Simulation summary

When the reaction NH3* → NH2* + H* on Ru(10-15) precovered with 0.6 cymene per nm² (1.69 nm² cell, cymene: p-cymene) is calculated with optB88-vdW//rev-vdW-DF2 (remark: the same calculation in rev-vdW-DF2 missed its lab check on clean surfaces' barriers; the barrier may be too high, as the path starts above the reactants' lowest state; the search may have missed a lower arrangement of the layer; the clean surface's cell may differ in width), the ΔE_TS relative to the clean surface (gas-phase reference for both) is 0.11 eV.
We ran r2SCAN+rVV10//rev-vdW-DF2 on the reaction Ir(cod)(Cp)* → Ir(cod)* + (Cp)* on Ir(211) precovered with 7.7 O per nm² (1.82 nm² cell, cod: 1,5-cyclooctadiene) (remark: the same calculation in rev-vdW-DF2 missed its lab check on clean surfaces' barriers; the clean surface's value is doubtful; the clean surface was searched harder than the layer; DFT didn't follow the whole path; it binds differently on the clean surface) and found that its ΔE_TS relative to the clean surface (gas-phase reference for both) is 1.73 eV.